First-principles data

- NaTbSe2 in R-3m, (10-14) surface: band alignment (HSE06, as a correction to r2SCAN+rVV10) (remark: about 1.8 eV more on a face of like energy; 4f levels left out) barrier for electrons from GaAs by HSE06 at the most stable face 0.94 eV